When Mo2ZrHfS8 (Pm) is calculated with PBE+D3(BJ), the ΔE_mix vs. R3m ZrMoS4 and R3m HfMoS4 is 0.119 meV atom⁻¹.